r²SCAN+rVV10 predicts that a C atom (in C3H6O; bonded to 3 H and C; one of 2 alike) of reacted acetone (turned into C4H9O (with CH3 from the slab, on Si)) on silylated SiO<sub>2</sub> (α-cristobalite, (101) face) with 2.4 –OSi(CH₃)₃ and 2.4 residual OH per nm² (coverage 0.61 per nm²) (remark: one of several forms of this termination; other products may be lower) has a bond length C-H of 1.09 Å, a bond length C-C of 1.52 Å and a height above the adsorbate-free surface's top heavy atom of -1.2 Å.